Computed values

| crystal | space group | method | lattice parameter a [Å] | lattice parameter c [Å] | mass density [g cm⁻³] | mean NN distance [Å] |
|---|---|---|---|---|---|---|
| AuCuFe2As2 | P-4m2 | GGA-PBE | 3.517 | 7.371 | 9.509 | 2.491 |